First-principles data

## monoclinic AlGa3N3P [Cm, no. 8]
r²SCAN+rVV10 results
E_f: -0.63 eV per atom

## anhydrite II (calcium sulphate)
PBEsol0 results
calculated bandgap: 8.73 eV

## tetragonal TiSb2 (titanium diantimonide) [I4/mcm, no. 140]
DFT (LDA) results
density of states within about 0.2 eV of the Fermi energy: 0.318 states/eV per atom

## monoclinic Br2Cl4F6Ti3 [C2/m, no. 12]
r²SCAN+D3(BJ)-ATM results
average volume per atom: 23.3 A^3/atom

## tetragonal ordered Sc0.5In0.5N [P4/mmm, no. 123]
MACE-MPA-0 (machine-learned potential) results
E_f: -0.80 eV per atom

## BaSr3O4 [Pm-3m]
rigid-ion Morse (force field) results
average volume per atom: 18.0 A^3/atom

## monoclinic MoSe4Te4W3 [Pm, no. 6], As-on-Te substitution (As_Te) (site 3 of 4), 1 in 8
r²SCAN+rVV10 results
energy of substitution: 0.62 eV

## monoclinic Al3AsGa3Sb5 [Cm, no. 8]
PET-OMat-S (machine-learned potential) results
average volume per atom: 29.1 A^3/atom